{"compound": "Re4 cluster on Rh(111)", "system": "lowest-energy 3D or upright configuration", "method": "GGA-PBEsol", "smallest Re-Re separation within the cluster [angstrom]": 2.40, "nearest-neighbour distance to surface Rh [angstrom]": 2.44, "Bader net charge on the supported cluster (positive = electron-deficient) [e]": 0.94, "net spin magnetisation of the cluster by Hirshfeld partitioning [μB]": 0.0, "cluster–substrate binding energy excluding the relaxation of the detached cluster (positive = bound) [eV]": 14.10}
{"compound": "Re_2 cluster on W(110) with a 1/2 ML (2×1) O overlayer in threefold hollows", "system": "lowest-energy structure found, surface reactions included", "method": "r²SCAN+rVV10", "remark": "it reacts with the surface, and a lower structure may well be missing", "smallest Re-Re separation within the cluster [angstrom]": 2.85, "nearest-neighbour distance to surface O [angstrom]": 1.80, "Bader net charge on the supported cluster (positive = electron-deficient) [e]": 0.83, "net spin magnetisation of the cluster by Hirshfeld partitioning [μB]": 0.0, "cluster–substrate binding energy excluding the relaxation of the detached cluster (positive = bound) [eV]": 10.65}